polar orthorhombic hafnium dioxide in Pca2_1; SCAN (remark: doubtful: it includes the strain energy of another functional's geometry); E − E(Pbca): 11.32 meV atom⁻¹
pyrite-type palladium diselenide, initially in the pyrite phase; PET-OMat-S (machine-learned potential) (remark: doubtful: it includes the strain energy of another functional's geometry); E − E(Pbca): 0.020 meV atom⁻¹
palladium disulfide in P6_3/mmc; PBEsol (remark: doubtful: it includes the strain energy of another functional's geometry); E − E(Pbca): 359.4 meV atom⁻¹
CdAs in P63mc; LAK (remark: doubtful: it includes the strain energy of another functional's geometry); E − E(Pbca): 305.8 meV atom⁻¹